Calculated properties

We ran DFT-r2SCAN on HfTi2NiIr2Al3 (space group #38) and found that its L* (CIELAB colour) is 78, its CIELAB a* is 2, its color parameter b* is 2 and its CIELAB chroma is 3.
When BaAgCd2 (space group #63) is calculated with DFT-r2SCAN, the L* (CIELAB colour) is 80, the CIELAB a* is 1, the color parameter b* is -3 and the CIELAB chroma is 4.